Formula & Space group & System & Theory & Remark & Result \\
\hline
beta-Si3N4 & P63/m, no. 176 & missing N atom adjacent to C substituting for Si (v_{N}–C_{Si}), on the N site with 3 Si neighbours at a mean 1.74 Å, net spin 0 μB at charge -1 and 1 μB at charge -2, in a metastable form at charge -2 & HSE & such values missed their lab check & emission FWHM at 0 K for hole capture in charge state -2 0.57 eV \\
cubic diamond (C) & - & monovacancy adjacent to substitutional B (v_{C}–B_{C}), net spin 0 μB at charge +1 and 1 μB at charge 0 & r²SCAN & such values missed their lab check & PL FWHM (0 K, electron capture, initial charge +1) 0.22 eV; emission FWHM at 0 K for hole capture in charge state 0 0.22 eV \\
diamond-cubic Ge & - & monovacancy adjacent to substitutional As (v_{Ge}–As_{Ge}), net spin 1 μB at charge 0 and 0 μB at charge -1 & DD-r²SCAN & the spin is unsure; depends on the cell's size; such values missed their lab check & PL FWHM (0 K, electron capture, initial charge 0) 0.07 eV; emission FWHM at 0 K for hole capture in charge state -1 0.04 eV \\
rutile TiO2 & P42/mnm, no. 136 & Mn substituting for Ti (Mn_{Ti}), net spin 3 μB at charge 0 and 4 μB at charge -1 & HISS & depends on the cell's size; such values missed their lab check & PL FWHM (0 K, electron capture, initial charge 0) 0.67 eV \\
cubic Y2O3 & - & Cu substituting for Y (Cu_{Y}), on the Y site with 6 O neighbours at a mean 2.28 Å, net spin 2 μB at charge 0 and 1 μB at charge -1, in a metastable form at charge -1 & DD-r²SCAN & such values missed their lab check & PL FWHM (0 K, electron capture, initial charge 0) 0.53 eV \\
α-quartz SiO2 & P3221 & P on Si's site next to a vacancy of Si, net spin 1 μB at charge -2 and 0 μB at charge -3, in a metastable form at charge -2 & HSE & one charge is never the lowest (negative U); an unsure charge correction; such values missed their lab check & PL FWHM (0 K, electron capture, initial charge -2) 0.62 eV; emission FWHM at 0 K for hole capture in charge state -3 0.53 eV \\
tetragonal SrTiO3 & I4/mcm & Cr on Ti's site, net spin 2 μB at charge 0 and 3 μB at charge -1 & HSE & depends on the cell's size; may include a distortion of the host itself; such values missed their lab check & PL FWHM (0 K, electron capture, initial charge 0) 0.61 eV \\
4H-SiC & P63mc & S on C's site next to a vacancy of Si, on the hexagonal site of Si and the quasi-cubic site of C, net spin 1 μB at charge +1 and 2 μB at charge 0 & DD-r²SCAN & the spin is unsure; may be a broken-symmetry spin state; such values missed their lab check & PL FWHM (0 K, electron capture, initial charge +1) 0.30 eV; emission FWHM at 0 K for hole capture in charge state 0 0.41 eV \\
A-La2O3 & - & Bi substituting for La (Bi_{La}), net spin 1 μB at charge +1 and 0 μB at charge 0 & DD-r²SCAN & one charge is never the lowest (negative U); such values missed their lab check & PL FWHM (0 K, electron capture, initial charge +1) 0.50 eV \\
zincblende SiGe & - & missing Ge atom adjacent to C substituting for Si (v_{Ge}–C_{Si}), an ordered alloy, net spin 1 μB at charge -1 and 0 μB at charge -2 & HSE & the same atoms are lower as another defect; such values missed their lab check & emission FWHM at 0 K for hole capture in charge state -2 0.15 eV \\
c-Si & - & substitutional Sb adjacent to substitutional As (Sb_{Si}–As_{Si}), net spin 0 μB at charge +2 and 1 μB at charge +1 & HISS & the pair isn't bound at some charges; such values missed their lab check & PL FWHM (0 K, electron capture, initial charge +2) 0.06 eV; emission FWHM at 0 K for hole capture in charge state +1 0.15 eV \\
wurtzite ZnO & P63mc & F on O's site next to a vacancy of Zn, net spin 1 μB at charge 0 and 0 μB at charge -1 & DD-r²SCAN & such values missed their lab check & PL FWHM (0 K, electron capture, initial charge 0) 0.46 eV \\
monoclinic HfO2 & P21/c & interstitial Fe, net spin 4 μB at charge +2 and 3 μB at charge +1 & HISS & such values missed their lab check & PL FWHM (0 K, electron capture, initial charge +2) 0.52 eV \\
alpha-Al2O3 & R-3c & interstitial W, net spin 0 μB at charge +6 and 1 μB at charge +5, in a metastable form at charge +5 & r²SCAN & the same atoms are lower as another defect; one charge is never the lowest (negative U); an unsure charge correction; one charge would lose its carrier to a band; such values missed their lab check & PL FWHM (0 K, electron capture, initial charge +6) 0.73 eV \\
cubic GaP & - & Pt substituting for Ga (Pt_{Ga}), net spin 1 μB at charge 0 and 0 μB at charge -1 & HISS & the spin is unsure; a lower electronic state was found; such values missed their lab check & PL FWHM (0 K, electron capture, initial charge 0) 0.13 eV; emission FWHM at 0 K for hole capture in charge state -1 0.15 eV \\
rutile SnO2 & P42/mnm & S on O's site, net spin 1 μB at charge +5 and 0 μB at charge +4 & HSE & one charge is never the lowest (negative U); the same atoms are lower as another defect; it has rearranged away from the named sites; an unsure charge correction; such values missed their lab check & PL FWHM (0 K, electron capture, initial charge +5) 0.43 eV \\